First-principles data

Calculations on a short-circuited Mo(110)/ZrO2(001)/Mo(110) capacitor with a polar Pca2_1 film (4 cation planes thick, bcc Mo strained to fit the film, abrupt single-domain model, polarization counted from cubic fluorite, polarity named as it started, at the interface that the polarization points away from) with r2SCAN+rVV10 (remark: not checked against measurements; the film didn't stay uniform, so its phase and any polarization are only the starting ones; the film reconstructed here) yield an areal density of contacts from the film's O to the electrode's Mo of 18.8 per nm², a shortest length of contacts from the film's O to the electrode's Mo of 2.08 Å, a mean length of contacts from the film's O to the electrode's Mo of 2.18 Å, an areal density of contacts from the film's Zr to the electrode's Mo of 27.5 per nm², a shortest length of contacts from the film's Zr to the electrode's Mo of 2.91 Å and a mean length of contacts from the film's Zr to the electrode's Mo of 3.43 Å. Calculations on a short-circuited Mo(110)/Hf0.5Zr0.5O2(001)/Mo(110) capacitor with a polar Pca2_1 film (8 cation planes thick, ordered alloy, bcc Mo strained to fit the film, abrupt single-domain model, polarization counted from cubic fluorite, with Nb in place of all the outermost cations and 1/2 O added for each outermost cation at its top interface, polarized away from the top interface, at the interface that the polarization points toward) with r2SCAN+rVV10 (remark: not checked against measurements; the film reconstructed here) yield an areal density of contacts from the film's O to the electrode's Mo of 11.4 per nm², a shortest length of contacts from the film's O to the electrode's Mo of 2.09 Å, a mean length of contacts from the film's O to the electrode's Mo of 2.17 Å, an areal density of contacts from the film's Hf to the electrode's Mo of 13.9 per nm², a shortest length of contacts from the film's Hf to the electrode's Mo of 2.80 Å and a mean length of contacts from the film's Hf to the electrode's Mo of 3.29 Å. With r2SCAN+rVV10, we obtain for a P4mm BaTiO3(001) slab between two MoO2-terminated SrMoO3(001) electrodes held at the same potential (17 cation planes thick, ending in BaO, cubic perovskite SrMoO3 strained to fit the film, abrupt single-domain model, at the interface that the polarization points away from) (remark: not checked against measurements) an areal density of contacts from the film's O to the electrode's Mo of 6.4 per nm², a shortest length of contacts from the film's O to the electrode's Mo of 2.00 Å, a mean length of contacts from the film's O to the electrode's Mo of 2.00 Å, an areal density of contacts from the film's Ba to the electrode's O of 25.4 per nm², a shortest length of contacts from the film's Ba to the electrode's O of 2.94 Å and a mean length of contacts from the film's Ba to the electrode's O of 2.94 Å. With r2SCAN+rVV10, we obtain for an MFM capacitor at V = 0 (film: Pca21 ZrO2 (001), both electrodes: MoN (0001) with Mo termination) (8 cation planes thick, NiAs-type MoN strained to fit the film, abrupt single-domain model, polarization counted from cubic fluorite, at the interface that the polarization points toward) (remark: not checked against measurements; the electrode is strained by up to 7.6%) an areal density of contacts from the film's O to the electrode's Mo of 7.5 per nm², a shortest length of contacts from the film's O to the electrode's Mo of 2.09 Å, a mean length of contacts from the film's O to the electrode's Mo of 2.10 Å, an areal density of contacts from the film's Zr to the electrode's Mo of 33.8 per nm², a shortest length of contacts from the film's Zr to the electrode's Mo of 2.90 Å and a mean length of contacts from the film's Zr to the electrode's Mo of 3.36 Å. Calculations on a short-circuited Mo(110)/HfO2(001)/Mo(110) capacitor with a polar Pca2_1 film (6 cation planes thick, bcc Mo strained to fit the film, abrupt single-domain model, polarization counted from cubic fluorite, at the interface that the polarization points toward) with r2SCAN+rVV10 (remark: not checked against measurements) yield an areal density of contacts from the film's O to the electrode's Mo of 8.9 per nm², a shortest length of contacts from the film's O to the electrode's Mo of 2.07 Å, a mean length of contacts from the film's O to the electrode's Mo of 2.14 Å, an areal density of contacts from the film's Hf to the electrode's Mo of 28.0 per nm², a shortest length of contacts from the film's Hf to the electrode's Mo of 2.82 Å and a mean length of contacts from the film's Hf to the electrode's Mo of 3.22 Å.